First-principles data

tetragonal NaAuBr4 (space group No. 140) by r2SCAN+rVV10 => volume per atom 28 Å^3/atom
orthorhombic Ba4NiPtAu2 (space group No. 25) by r2SCAN => volume per atom 32 Å^3/atom